First-principles data

With DFT (r2SCAN), we obtain for interstitial Be (Be_{i}) diffusion in ZrSi2 (zirconium disilicide) (space group Cmcm) (c < a < b setting) a Bader charge on Be in the most stable configuration of 1.47 e, a magnetic moment of Be in the lowest-energy state of 0 μ_B, a relaxation volume Ω_rel of the lowest-energy state of 6.7 Å3, a shortest Be–Si interatomic distance in the most stable configuration of 2.20 angstrom and a shortest Be–Zr interatomic distance in the most stable configuration of 2.83 angstrom.
Calculations on interstitial Be (Be_{i}) diffusion in NbB2 (niobium diboride) (space group P6/mmm) with DFT (r2SCAN) yield a Q_B(Be, TS) from Bader charge analysis of 1.41 e, a m_Be at the TS of 0 μ_B, a saddle-point relaxation volume of 10.9 Å3, a minimum Be-B distance at the transition state of 1.71 angstrom and a minimum Be-Nb distance at the transition state of 2.04 angstrom.